Calculated properties

wurtzite AlN in P63mc, (10-10) surface, 8.1 Å film by GGA-PBE -> surface energy 2.11 J/m²
RuNiSi4 (ruthenium nickel silicide) in P4/mmm, (101) facet, slab thickness = 9.6 Å by GGA-PBE -> surface energy 1.16 J/m²
Cd2SeTe in P3m1, (11-20) surface, 9.1 Å film by MS2 (remark: doubtful: it includes the strain energy of another functional's geometry) -> surface energy 0.23 J/m²
GaInAlN3 in C2/m, (100) surface, 22.5 Å film by r2SCAN meta-GGA (remark: doubtful: it includes the strain energy of another functional's geometry) -> surface energy 2.32 J/m²
Na2Zn2S3 (sodium zinc sulfide) in P2_1/c, (010) facet, slab thickness = 3.5 Å by GGA-PBE (remark: doubtful: it includes the strain energy of another functional's geometry) -> surface energy 0.32 J/m²
wurtzite GaSb in P63mc, (10-10) surface, 3.7 Å film by DFT-LDA (remark: doubtful: it includes the strain energy of another functional's geometry) -> surface energy 0.52 J/m²
Cd4ZnTe5 (cadmium zinc telluride) in Imm2, (100) facet, slab thickness = 9.2 Å by DFT-LDA (remark: doubtful: it includes the strain energy of another functional's geometry) -> surface energy 0.39 J/m²
PtPdSi2 (platinum palladium silicide) in Pmc2_1, (010) facet, slab thickness = 18.0 Å by MACE-MPA-0 (machine-learned potential) -> surface energy 1.75 J/m²
manganosite (manganese(II) oxide), (001) facet, slab thickness = 4.3 Å by PET-OMat-S (machine-learned potential) (remark: not the ground state) -> surface energy 0.53 J/m²
Zr2Si (dizirconium silicide) in I4/mcm, (101) facet, slab thickness = 6.2 Å by GGA-PBE (remark: doubtful: it includes the strain energy of another functional's geometry) -> surface energy 1.96 J/m²
Nb-W compound NbW2 in P-3m1, (10-10) facet, slab thickness = 11.7 Å by GGA-PBEsol -> surface energy 3.63 J/m²
trigonal tellurium(0001) surface in P3_121, slab thickness = 6.0 Å by WC -> surface energy 0.22 J/m²